{"formula": "an As vacancy near the interface of Al2O3 on cation-terminated In0.5Ga0.5As(001)", "case": "7.9 Å into the In0.5Ga0.5As from interface 2, the lower cation-terminated (001) face of In0.5Ga0.5As against Al2O3, at a site bonded to 2 Ga + 2 In", "xc": "TASK", "remark": "one site in one model; a metastable level in HSE06; the same calculation in HSE06 missed its lab check", "Fermi level position above the In0.5Ga0.5As VBM where the stable charge state changes between +1 and 0 [eV]": 0.63, "Fermi level position above the In0.5Ga0.5As VBM where the stable charge state changes between 0 and -1 [eV]": 0.60}